Computed values

monoclinic zirconia [P21/c], Au atom occupying a Zr lattice site, in its lowest form at each charge | HSE06 (remark: the supercell may bias an open shell's anisotropy; not checked against measurements) | change in defect formation energy at -1.5% volumetric strain under hydrostatic deformation, charge state +2, Fermi level at the VBM 2 meV | change in defect formation energy at +1.5% volumetric strain under hydrostatic deformation, charge state +2, Fermi level at the VBM -47 meV | ΔE_form (-2% biaxial strain, (001) plane, q = +2, E_F at VBM) -319 meV | ΔE_form (+2% biaxial strain, (001) plane, q = +2, E_F at VBM) 102 meV | change in defect formation energy at -1% strain under uniaxial stress along [100], charge state +2, Fermi level at the VBM -63 meV | change in defect formation energy at +1% strain under uniaxial stress along [100], charge state +2, Fermi level at the VBM 51 meV
clean 2×1-reconstructed Si(001) surface, band of the rock of SiH2 bonded to Si (mixed with the wag of SiH2 bonded to Si; one mode per cell) at the reacting site after the step Si2H6(g) → Si2H5* + H* (at the two atoms of one dimer (bare Si and bare Ge)), 2.4 nm² cell | PBEsol (remark: not checked against measurements; the product may have lower forms) | out-of-plane IR intensity per cell 10 km/mol
nickel monoaluminide [Pm-3m], (110) cleavage, cut between atomic planes 2.02 Å apart, with Ni and Al outermost on both sides | r2SCAN | cleavage stress σ at an opening of 1.05 Å (unrelaxed) 20.3 GPa | cleavage stress σ at an opening of 1.4 Å (unrelaxed) 14.0 GPa | cleavage stress σ at an opening of 1.9 Å (unrelaxed) 5.65 GPa | cleavage stress σ at an opening of 2.6 Å (unrelaxed) 1.93 GPa | cleavage stress σ at an opening of 3.6 Å (unrelaxed) 0.77 GPa
elementary step CNH2* → CNH* + H* on the Al-terminated (110) surface of γ-TiAl | harmonic transition-state theory on RPBE//rev-vdW-DF2 | log10 k_fwd (s⁻¹) at 200 °C 0.5 | log10 k_fwd (s⁻¹) at 300 °C 2.7 | log10 k_fwd (s⁻¹) at 400 °C 4.3 | log10 of the reverse rate constant in s⁻¹ at 300 °C, per site at unit coverages 0.2
4H-silicon carbide, F atom occupying a C lattice site next to a Si vacancy, 4H polytype, charge +2, spin 3/2, on the hexagonal site of Si and the quasi-cubic site of C, about Cs symmetry, nucleus: C with 4 Si at 1.88 to 1.89 Å, 2.91 Å from the atom with the most spin, mean of 2 alike | HSE06 (remark: a state with opposed spins is lower; not HSE06's ground state) | isotropic ¹³C hyperfine coupling constant 6.45 MHz | axial component b of the carbon-13 hyperfine tensor (A∥ = a + 2b) 1.56 MHz | local spin population from Voronoi analysis 0.042 electrons | N_s↑ − N_s↓ in the atom's PAW sphere 0.003 electrons | N_p↑ − N_p↓ in the atom's PAW sphere 0.024 electrons
amorphous SiCN:H dielectric whose H atomic fraction is 39% (represented by Si36N22C28H54), one CO molecule, at one cell's bottleneck, in a ring of 12 Si, 5 C and 7 N atoms, centred 1.38 Å from the nearest atom of the undisturbed glass, closest contact C to H 2.02 Å | PBE0-D3(BJ) on r2SCAN+rVV10 geometries (remark: not checked against measurements; the glass is a bond-switching model; for the intact gas, which may also react with the glass) | E_TS − E_gas for permeation (TS: highest point of the easiest path through the glass, gas: free-gas reference state) 1.25 eV | E_a for diffusion (highest transition state on the easiest route through the glass vs. the most stable site) 1.64 eV
a shorted capacitor of polar (Pca21) Hf0.5Zr0.5O2 (001) between W(110) electrodes, 8 cation planes thick, ordered alloy, at +1% biaxial strain, bcc W strained to fit the film, abrupt single-domain model, polarization counted from cubic fluorite | LDA on r2SCAN+rVV10 geometries (remark: not checked against measurements) | internal electric field along the film normal (positive along the polarization) 1.5 MV/cm
product-side complex on the gas-phase ligand-exchange pathway from In(CH3)3 + AlH3 to InH(CH3)2 + AlH2(CH3), singlet | PBE0-D3(BJ)//ωB97X-D3(BJ) (remark: not checked against measurements) | ΔH(298 K) relative to separated reactants -151.8 kJ mol⁻¹
gas-phase reaction Sn(OiPr)4 + NH3 → Sn(NH2)(OiPr)3 + iPrOH | PBE0-D3(BJ) (remark: not checked against measurements; the saddle lies below the separated products; the barrier from the reactants' complex may be much higher) | one-step activation enthalpy at 298 K relative to the separated reactants 6.4 kJ mol⁻¹ | entropic term ΔS‡ of the one-step barrier at 298 K and 1 bar, measured from separated reactants -149 J/(mol K)
(Ca, V)-codoped w-AlN with Ca on 4.17% and V on 2.08% of cation sites, stress-free, one quasi-random Al45Ca2VN48 cell, uniform polarization reversal through the layered hexagonal structure | HSE06 on r2SCAN+rVV10 geometries | theoretical energy gap (at the transition state) 1.69 eV
gas-phase reaction W(NtBu)2(NMe2)2 + SiH4 → W(NtBu)2H(NMe2) + SiH3(NMe2) | PBE0-D3(BJ) (remark: not checked against measurements; a lower saddle may have been missed) | one-step activation enthalpy at 298 K relative to the separated reactants 41.9 kJ mol⁻¹ | entropic term ΔS‡ of the one-step barrier at 298 K and 1 bar, measured from separated reactants -181 J/(mol K)
bulk rock-salt TiN, stress-free | r2SCAN+rVV10 (remark: not checked against measurements) | lattice constant a 4.222 Å